[PBEsol + Landauer transport] interstitial C at the asymmetric 70° grain boundary (10 -6 -4 1)/(8 -6 -2 -9) in hcp Ru, site ranked 79 of 94 from the most stable by a learned potential, 0.99 solute atoms per nm² (remark: the same calculation in r2SCAN missed its lab check on pure metals' clean boundaries): specific resistance added to the clean boundary's = 0.047 fΩ m², specific resistance = 0.810 fΩ m², mean electron reflection probability (incident from the (10 -6 -4 1) grain) = 53.1 %, mean electron reflection probability (incident from the (8 -6 -2 -9) grain) = 58.8 %, Landauer conductance per area = 0.6914 ×10¹⁵ S/m²
[r2SCAN + Landauer transport] NiAl (CsCl structure) Σ3 (112)[1-10] STGB containing Co substituted for Al, boundary loaded with 1.24 solute atoms per nm² (remark: this method missed its lab check on pure metals' clean boundaries; the functionals differ widely on the added resistance; what a magnetic solute adds depends strongly on the functional; may not be converged): specific resistance added to the clean boundary's = 0.064 fΩ m², specific resistance = 0.355 fΩ m², mean electron reflection probability = 27.1 %, Landauer conductance per area = 0.7637 ×10¹⁵ S/m²
[r2SCAN + Landauer transport] B solutes at the symmetric Σ11 (113)[1-10] tilt boundary in fcc Rh, solute in interstitial positions, 1.19 per nm² of boundary area (remark: this method missed its lab check on pure metals' clean boundaries; may not be converged): specific resistance added to the clean boundary's = 0.011 fΩ m², specific resistance = 0.205 fΩ m², mean electron reflection probability = 32.7 %, Landauer conductance per area = 1.590 ×10¹⁵ S/m²
[LAK + Landauer transport] P on the Si site at the Σ11 (113)[1-10] symmetric tilt grain boundary of fluorite-structured CoSi2, boundary loaded with 2.13 solute atoms per nm² (remark: the same calculation in r2SCAN missed its lab check on pure metals' clean boundaries; may not be converged): specific resistance added to the clean boundary's = 0.42 fΩ m², specific resistance = 2.48 fΩ m², mean electron reflection probability = 66.4 %, Landauer conductance per area = 0.2675 ×10¹⁵ S/m²
[r2SCAN + Landauer transport] θ-CuAl2 (101)[010] STGB containing Si substituted for Cu, boundary loaded with 1.08 solute atoms per nm² (remark: this method missed its lab check on pure metals' clean boundaries; a lower structure of the clean boundary exists; the solute hardly binds there; the solute's site lies off the boundary plane; may not be converged): specific resistance added to the clean boundary's = 0.072 fΩ m², specific resistance = 0.741 fΩ m², mean electron reflection probability = 42.0 %, Landauer conductance per area = 0.5665 ×10¹⁵ S/m²
[r2SCAN + Landauer transport] S at the Σ27 (115)[1-10] symmetric tilt grain boundary in fcc Cu, replacing Cu, 3.01 solute atoms per nm² (remark: this method missed its lab check on pure metals' clean boundaries; may depend on the cell's size; the solute changed the boundary's structure; may not be converged): specific resistance added to the clean boundary's = 0.252 fΩ m², specific resistance = 0.373 fΩ m², mean electron reflection probability = 29.7 %, Landauer conductance per area = 0.7942 ×10¹⁵ S/m²
[PBEsol + SOC + Landauer transport] N at the Σ11 (113)[1-10] symmetric tilt grain boundary in fcc Ir, interstitial, 8.16 solute atoms per nm² (remark: the same calculation in r2SCAN missed its lab check on pure metals' clean boundaries; may not be converged): specific resistance added to the clean boundary's = 0.217 fΩ m², specific resistance = 0.545 fΩ m², mean electron reflection probability = 51.4 %, Landauer conductance per area = 0.9421 ×10¹⁵ S/m²
[r2SCAN + Landauer transport] RuAl (CsCl structure) Σ3 (111)[1-10] STGB containing Al substituted for Ru, boundary loaded with 1.62 solute atoms per nm² (remark: this method missed its lab check on pure metals' clean boundaries; may not be converged): specific resistance added to the clean boundary's = 0.46 fΩ m², specific resistance = 1.97 fΩ m², mean electron reflection probability = 73.2 %, Landauer conductance per area = 0.3721 ×10¹⁵ S/m²